Co₂₇Mn₂₆Lu in Pm3̄m, no. 221 was studied in r2SCAN meta-GGA, where its volume per atom equals 11.7 Å^3/atom.
The (0 1 0) facet of Nb₆I₁₃F in Aea2, no. 41 was studied in r2SCAN+rVV10, where its γ_surf equals 0.13 J/m2.
Within r2SCAN meta-GGA, the (3 1 0) facet of Mg₄CuO₅ in Pnnm, no. 58 is found to have a γ_surf of 1.06 J/m2.
Within r2SCAN meta-GGA, La₄Si₂O₇Se₃ in I4₁/amd, no. 141 is found to have a compression modulus of 105 GPa.
Within r2SCAN+rVV10, Ca3Sn2Se5 in I4/mmm is found to have a compression modulus of 55 GPa.
Pd₄LaRa₃ in P2₁/m, no. 11 was studied in r2SCAN meta-GGA, where its G equals 14 GPa and its Young's modulus E equals 36 GPa.
Within r2SCAN meta-GGA, the (116) surface of WPt8Cu in I4/mmm is found to have a γ_surf of 1.93 J/m2.
Within r2SCAN+rVV10, Ba2CaMoO6 in I4/m is found to have an electron effective mass of 0.97 m0.
Within r2SCAN meta-GGA, Mg₂₅K₄ in I4̄3m, no. 217 is found to have a mass density of 1.64 g/cm^3, a formation energy ΔEcp relative to the most competing phases of 161 meV/atom, a crystal binding energy relative to isolated atoms of 1.43 eV/atom and a DOS(EF) of 0.46 per eV per atom.
Cu₁₃Sr₁₄As₁₄ in P6̄, no. 174 (NSP calculation) was studied in r2SCAN meta-GGA, where its enthalpy of formation equals -0.96 eV/atom.
Within r2SCAN meta-GGA, YPb₂SbO₆ in P2/c, no. 13 is found to have an enthalpy of formation of -2.06 eV/atom.
SnLa₃N in Cmcm, no. 63 was studied in r2SCAN meta-GGA, where its mass density equals 6.66 g/cm^3, its formation energy ΔEcp relative to the most competing phases equals 112 meV/atom, its crystal binding energy relative to isolated atoms equals 5.00 eV/atom and its DOS(EF) equals 0.75 per eV per atom.
ZnCdRh₄Te₂ in I4/mmm, no. 139 was studied in r2SCAN meta-GGA, where its total magnetic moment per atom equals 0.00 μB per atom.
Within r2SCAN meta-GGA, YLaTeO₆ in P2₁2₁2₁, no. 19 is found to have a compression modulus of 128 GPa.
Li3NbS4 in I-43m was studied in HSE06 hybrid DFT, where its computed energy gap equals 2.23 eV.
Within r2SCAN meta-GGA, NbKO₂ in P6₃/mmc, no. 194 is found to have a compression modulus of 154 GPa.
A V_S⁰ center in Ca₅Te₄S in R3̄m, no. 166 (in the sulfur-rich limit) was studied in r2SCAN+rVV10, where its formation energy equals 5.30 eV.
The (1 1 0) facet of TaZn₂Sr₄SbO₁₀F₂ in Cm, no. 8 was studied in r2SCAN meta-GGA, where its γ_surf equals 1.03 J/m2.
Within r2SCAN+U+rVV10, W₃Sb₂O₁₂ in R32, no. 155 is found to have a mass density of 6.79 g/cm^3 and a formation energy ΔEcp relative to the most competing phases of 42 meV/atom.
Within r2SCAN meta-GGA, LiZnTi4O8 in F-43m is found to have an enthalpy of formation of -2.91 eV/atom.
Within r2SCAN meta-GGA, MnTe2 in Pnnm is found to have a total magnetic moment per atom of 0.00 μB per atom.
MnB₁₃C in Ima2, no. 46 was studied in r2SCAN meta-GGA, where its largest site-resolved magnetic moment equals 3.82 μ_B, its saturation magnetisation μ_0M_s equals 0.00 T and its energetic preference for ferromagnetism over the lowest-lying alternative ordering equals -52 meV per magnetic atom.
Y2W2O7 in I41/a was studied in r2SCAN+U, where its largest site-resolved magnetic moment equals 0.96 μ_B, its saturation magnetisation μ_0M_s equals 0.34 T and its energetic preference for ferromagnetism over the lowest-lying alternative ordering equals 1 meV per magnetic atom.
Within DFT (PBEsol), Ru₂BaSiC in Cmcm, no. 63 is found to have an enthalpy of formation of -0.13 eV/atom.
Within r2SCAN meta-GGA, CuGaAl in R-3m is found to have a mass density of 5.66 g/cm^3, a crystal binding energy relative to isolated atoms of 3.60 eV/atom and a DOS(EF) of 0.265 per eV per atom.
Within r2SCAN meta-GGA, La2ON in R-3m is found to have a mass density of 7.19 g/cm^3, a formation energy ΔEcp relative to the most competing phases of -12 meV/atom, a crystal binding energy relative to isolated atoms of 6.25 eV/atom and a DOS(EF) of 0.30 per eV per atom.
Within r2SCAN meta-GGA, Nb₁₆Sr₆NaCsO₃₂ in Pm, no. 6 is found to have a G of 67 GPa and a Young's modulus E of 173 GPa.
Cu₂ScSi₂ in I4/mmm, no. 139 was studied in r2SCAN meta-GGA, where its G equals 75 GPa and its Young's modulus E equals 189 GPa.
Within RPBE, Y2Zn in Pnma (compare: mixture) is found to have an Eg (RPBE) of 0.00 eV.
Zn8Te2Se5S in P3m1 was studied in the study of doping limits (r2SCAN, against HSE06's band edges), where its EF − EV at the p-type doping limit equals -1.07 eV and its EC − EF at the n-type doping limit equals -0.07 eV.
The (110) surface of LiMgNiSb in F-43m was studied in RPBE, where its energy of hydrogen adsorption with the revised Perdew–Burke–Ernzerhof (RPBE) functional equals -0.43 eV.
Within HSE06 hybrid DFT, YNdB₂N₄ in R32, no. 155 is found to have a Heyd–Scuseria–Ernzerhof (HSE06) bulk modulus B of 164 GPa, a G_HSE06 of 78 GPa and a HSE06 Young's modulus of 202 GPa.